Computed values

HSE06 predicts that the aluminum self-interstitial in sapphire (Al2O3) (charge -2, spin 1/2, about C3 symmetry, nucleus: Al with 6 O at 2.00 to 2.14 Å, 2.41 Å from the atom with the most spin) (remark: the state is in doubt; the isotropic part lacks core polarization) has a smallest-magnitude principal value of the ²⁷Al hyperfine tensor of 52.0 MHz, an intermediate-magnitude principal value of the ²⁷Al hyperfine tensor of 52.0 MHz and a principal ²⁷Al hyperfine coupling of largest magnitude of 57.3 MHz.
PBEsol ΔSCF on HSE06 geometries gives a Si atom (bonded to 1 H at 1.49 Å, 2 O at 1.62 to 1.63 Å and 1 Si at 2.37 Å; bonded to the added H; 0.1 Å into the Si from the Si/SiO2 interface at the channel's upper face) at interstitial H (charge 0; spin moment 1 μB; 0.2 Å into the Si from the Si/SiO2 interface at the channel's upper face) in a stack of HfO2/SiO2 bilayer on (001) silicon (remark: atoms' shifts narrowly missed their lab check; one small model of the interface; the mean of any spin-split line; the frozen core made Si's shifts 12% too large in test molecules) a Si 2p core-level shift relative to the mean binding energy inside defect-free Si of 1.77 eV.
optB88-vdW//rev-vdW-DF2 predicts that H2O* + Cl* → HCl* + OH* on Si-terminated Mo3Si(110) (remark: not checked against measurements) has a reaction energy E_rxn, non-interacting separate adsorbates of 0.56 eV.
transition-state theory on ωB97M(2)//PBE0-D3(BJ) gives the gas-phase reaction Sc(OiPr)3 + H2O → Sc(OH)(OiPr)2 + iPrOH (remark: not checked against measurements; the saddle lies below the separated products; the reactants first form a complex; the barrier from the reactants' complex may be much higher) a log10 k_eff (s⁻¹) per molecule at 100 Pa co-reactant pressure and 400 °C of 6.1.